Calculated properties

DFT-r2SCAN gives a (001) film of CaPtH4 (about 10 Å thick (on the ordered crystal's own axes)) an ionization energy of 6.3 eV.

r2SCAN+rVV10 gives the NiRb2Br4Cl2(1 0 1) surface (I4/mmm) (11.6 Å film) an ionization energy of 6.1 eV.

DFT-r2SCAN predicts that the VCsO3(0 1 0) surface (Pbcm) (18.2 Å film) has an ionization energy of 6.2 eV.

HSE12s predicts that the HC2N3(1 1 0) surface (Cmc2_1) (3.9 Å film) has an ionization energy of 7.3 eV.

DFT-r2SCAN predicts that the ordered InGaS1.5Se1.5(1 0 0) surface (C2) (14.3 Å film) has an ionization energy of 6.0 eV.

HISS gives the CaLiAs(0 0 1) surface (Pnma) (15.7 Å film) an ionization energy of 2.9 eV.

DFT-PBEsol predicts that the FrAsH(0 1 0) surface (C2/m) (5.7 Å film) has an ionization energy of 1.7 eV.

DFT-PBEsol predicts that the Al2GaPSb2(1 0 0) surface (Imm2) (8.4 Å film) has an ionization energy of 5.1 eV.

BEEF-vdW predicts that the SnCsF2Br(0 1 0) surface (Cm) (10.7 Å film) has an ionization energy of 5.9 eV.

DFT-HSE06 gives the NaGeBiTe3(11-20) surface (P3m1) (6.5 Å film) an ionization energy of 5.0 eV.

optB88-vdW gives a nanosheet of ordered PtS1.5Se0.5 (P2/m) (1 layer) an ionization energy of 6.3 eV.

PBEsol+D3 predicts that a nanosheet of SnAs (R3m) (1 layer) has an ionization energy of 5.4 eV.

mTASK gives the AlAuS2(0 1 0) surface (P2/c) (10.6 Å film) an ionization energy of 5.3 eV.

DFT-PBEsol predicts that the GaAuSe2(0 1 0) surface (Pna2_1) (4.3 Å film) has an ionization energy of 5.8 eV.

DFT-HSE06 predicts that a sheet of PbO (P63mc) (4 layers) (remark: doubtful) has an ionization energy of 4.5 eV.

DFT (LDA) predicts that the HgSb2(1 1 0) surface (I4_1/amd) (4.1 Å film) has an ionization energy of 4.4 eV.

HISS gives the NbRhO4(0 0 1) surface (P2/c) (10.2 Å film) an ionization energy of 7.7 eV.

DFT-r2SCAN gives the (11-20) surface of SnGe3S2Se2 (R3m) (3.9 Å film) an ionization energy of 5.1 eV.

r2SCAN+D3(BJ)-ATM predicts that the Bi2CaO4(0 0 1) surface (C2/m) (12.2 Å film) has an ionization energy of 5.8 eV.

DFT-r2SCAN predicts that the ZrIn2F6(0 1 0) surface (C2/m) (11.6 Å film) has an ionization energy of 6.3 eV.

DFT-HSE06 gives the wolframite-type TaGaO4(0 1 0) surface (P2/c) (5.6 Å film) (remark: doubtful: the cells may differ in a second way, such as a distortion that only some of them made, so their differences needn't come from the stated change) an ionization energy of 8.5 eV.

DFT-r2SCAN predicts that the GaAgMg2S4(1 0 0) surface (I-42m) (14.2 Å film) has an ionization energy of 6.5 eV.

DFT-PBEsol predicts that the ordered GeS0.5Te0.5(11-20) surface (R3m) (4.0 Å film) has an ionization energy of 4.9 eV.

r2SCAN+SOC predicts that the YF3(0001) surface (P-3c1) (6.9 Å film) has an ionization energy of 9.2 eV.

DFT-PBEsol gives the orthorhombic BeSiN2(0 1 0) surface (5.7 Å film) an ionization energy of 6.6 eV.

DFT-HSE06 predicts that the NiInF6(10-10) surface (R-3) (4.4 Å film) (remark: doubtful: this k-mesh is coarse for a metal) has an ionization energy of 11.1 eV.

HISS gives a nanosheet of ordered InSe0.5S0.5 (P6_3mc) (4 layers) an ionization energy of 6.3 eV.

optPBE-vdW predicts that the (11-20) surface of KHBr2 (P63/mmc) (12.8 Å film) has an ionization energy of 6.5 eV.

HISS gives the CoLaN3(0 1 0) surface (C2/m) (6.0 Å film) an ionization energy of 3.3 eV.

HSE12 predicts that the Fe2GeO5(0 0 1) surface (Cmcm) (14.2 Å film) (remark: doubtful: this k-mesh is coarse for a metal) has an ionization energy of 8.5 eV.

HLE16 predicts that the LaCa2SbO6(0 0 1) surface (P2_1/c) (16.5 Å film) (remark: doubtful: the cells may differ in a second way, such as a distortion that only some of them made, so their differences needn't come from the stated change) has an ionization energy of 5.6 eV.

DFT-HSE06 gives the Al2InAs2Sb(1 0 0) surface (I-4m2) (6.3 Å film) an ionization energy of 5.3 eV.